Computed values

- MoO$_2$I$_2$ on CH$_3$-precovered Mo(110) (7.1 CH$_3$/nm²), surface cell area 1.12 nm²: rev-vdW-DF2 (remark: this method missed its lab check on clean surfaces; it may split as it lands) adsorption energy penalty vs. the clean surface (positive = weaker binding) 2.96 eV
- N$_2$ on Cp-precovered Rh(111) (1.9 Cp/nm²), surface cell area 1.57 nm²: rev-vdW-DF2 (remark: this method missed its lab check on clean surfaces; the clean surface's cell may differ in width) adsorption energy penalty vs. the clean surface (positive = weaker binding) 0.01 eV
- N$_2$H$_4$(ads) on Ru(0001) at a preadsorbed hfac coverage of 1.3 nm⁻², 1.59 nm² cell, hfac: hexafluoroacetylacetonate: r2SCAN+rVV10//rev-vdW-DF2 (remark: the same calculation in rev-vdW-DF2 missed its lab check on clean surfaces; the clean surface's cell may differ in width) adsorption energy penalty vs. the clean surface (positive = weaker binding) -0.74 eV
- Si-precovered Ir(111) (7.8 Si per nm²) with adsorbed SiH(CH$_3$)$_3$, surface cell area 1.03 nm²: r2SCAN+rVV10//rev-vdW-DF2 (remark: the same calculation in rev-vdW-DF2 missed its lab check on clean surfaces; it may split as it lands) adsorption energy penalty vs. the clean surface (positive = weaker binding) 0.13 eV